Simulation summary

Crystal & Case & Method & Remark & Adsorption energy for molecular (undissociated) adsorption, negative if favorable [eV] \\
\hline
bare Co(0001) surface & Co(CO)3(NO) adsorbed, 0.84 nm² cell & RPBE//r²SCAN+rVV10 & not checked against measurements & -0.61 \\
bare Ru(0001) surface & H2O adsorbed on a full inhibitor layer of butanoic acid (bound by nPrCOOH → C4H7O2* + ½ H2; 6.3 per nm²), 1.57 nm² cell & optB88-vdW//r²SCAN+rVV10 & r2SCAN+rVV10 missed its lab check on layers' densities and losses; includes a rearrangement of the surface & -0.79 \\